Si-site P (PSi) (site 5 of 7) in Si7C [Pm, no. 6] (doped with 7.14% phosphorus) was studied in DFT (PBEsol), where its density of states within about 0.4 eV of the Fermi energy equals 0.198 states/eV per atom.
Within HSEsol, Co-site In (InCo) in delafossite PtCoO2 (1 in every 7 substituted) is found to have a density of states within about 0.4 eV of the Fermi energy of 0.092 states/eV per atom.
Au4AlP10 [R3m] was studied in r2SCAN meta-GGA, where its density of states within about 0.4 eV of the Fermi energy equals 0.213 states/eV per atom.
Within HISS, β-Nb2C is found to have a density of states within about 0.4 eV of the Fermi energy of 0.313 states/eV per atom.